Within rVV10, SrSb2O4 [C2/m] is found to have a lowest optical phonon at the zone centre (negative if imaginary) of 43.38 cm⁻¹.